Calculated properties

Fe3W2Ge (P6_3/mmc) / r2SCAN with spin-orbit coupling, self-consistent / self-consistent r2SCAN magnetocrystalline anisotropy constant K: -15.20 MJ/m³ / magnetocrystalline anisotropy energy per magnetic site in r2SCAN with self-consistent spin-orbit coupling: -2.453 meV
VScO3 (Pnma), u: 8.0, double counting: following, bands: r2scan, kelvin: 600 / r2SCAN+DMFT at 600 K with U = 8 eV / magnetic-ion contribution to the states at the poorer edge of the DMFT gap (0 if there is no gap or a wide band sets it): 84 %